Computed values

Task: estimate the MACE-MPA-0 (machine-learned potential) result for ordered In$_{1.5}$Ga$_{0.5}$O$_{3}$ [R3] (-2.4% biaxial strain in the (0001) plane).
Answer: strain-induced change in total energy 14.47 meV per atom and avg. in-plane stress (+ = tension) -7.981 GPa

Task: estimate the MACE-MPA-0 (machine-learned potential) result for β-Y$_{2}$Si$_{2}$O$_{7}$ [C2/m] (+1.6% uniaxial strain along [001]).
Answer: strain-induced change in total energy 1.232 meV per atom and uniaxial tensile stress (negative in compression) 1.852 GPa